BiAgBa3O6 (R-3c) by DFT (r2SCAN) -> in-plane (ab) electron effective mass 0.55 mₑ, conduction-band effective mass along c 0.47 mₑ